Simulation summary

Calculations on an H atom (neighbours Zn at 1.64 Å (which has 3 O), In at 1.98 Å (5 O); nearest O at 2.70 and 2.76 Å) at an O vacancy holding one H (charge 0; as H on metal; the missing O was bonded to 3 In and 1 Zn; nearest metals Zn at 1.8 Å, In at 2.2 Å, In at 2.4 Å, In at 2.6 Å and Zn at 3.0 Å) in InGaZnO4 in the amorphous phase with r2SCAN (remark: a learned potential made the glass; it may ionize in a larger cell; this form is never the stable one in HSE06) yield a site-projected s spin magnetisation (PAW sphere) of 0.002 electrons.
Calculations on a Ga atom (neighbours O at 1.84, 1.87, 1.89 and 1.89 Å; nearest metal Ga at 3.14 Å; 2.99 Å from the defect) at an O vacancy holding one H (charge 0; as H on metal; the missing O was bonded to 2 Ga and 1 Zn; nearest metals Ga at 1.6 Å, Zn at 1.8 Å, Ga at 3.0 Å, Zn at 3.3 Å and Ga at 3.4 Å) in amorphous Ga-Zn-O with Ga:Zn = 2:1 with r2SCAN (remark: a learned potential made the glass; this form is never the stable one in HSE06) yield a site-projected s spin magnetisation (PAW sphere) of 0.005 electrons, a p-projected spin density integrated over the atomic PAW sphere of 0.005 electrons and an on-site d spin population (PAW sphere) of 0.002 electrons.